DFT results

DFT (r2SCAN) predicts that Ir2FeMg (space group Fm-3m) has a minimum Fe–Ir interatomic distance of 2.63 Å and a minimum Mg–Ir interatomic distance of 2.63 Å.

r2SCAN+rVV10 predicts that IrGd6Cl11 (space group C2/m) has a net magnetic moment μ of 0.00 μB/atom.

DFT (r2SCAN) predicts that Zr2PdH2 (space group I4/mmm) has a wavelength of the dip in reflectivity of 490 nm and a reflectance at the dip of 32 %.

r2SCAN+rVV10 gives the 119Sn Mössbauer spectrum of Sr3PdSn3Bi2 (space group P-62m) an isomeric shift of Sn referred to CaSnO3 or SnO2 of 2.37 mm/s, a quadrupolar splitting for Sn of 1.22 mm/s, an EFG Vzz (Sn) of -13.8 ×10²¹ V/m² and a tin electric field gradient (EFG) asymmetry parameter of 0.61.